PBEsol run on orthorhombic LaIrPtGa2 (space group #67), Co dopant on a Pt site (Co(Pt)), site fraction 1/6 finished: lattice parameter along the a axis = 6.076 angstrom, cell parameter along the b axis = 6.083 angstrom, c-axis length = 10.05 angstrom, avg. dopant–NN distance (5 neighbors) = 2.375 angstrom, change in cell volume per atom = -1.127 %